Simulation summary

We ran DD-PBE0 on HSE06 geometries on C on O's site next to C on O's site in monoclinic ZrO2 (space group P21/c) (charge -1, spin 1/2, on the O site with 4 Zr at a mean 2.21 Å and the O site with 3 Zr at a mean 2.09 Å, about C1 symmetry, nucleus: Zr with 5 O at 2.04 to 2.51 Å and 2 C at 2.14 to 2.18 Å, 2.18 Å from the atom with the most spin) (remark: not checked against measurements; this charge is never the stable one) and found that its quadrupole interaction constant eQV_zz/h for zirconium-91 is -60.6 MHz.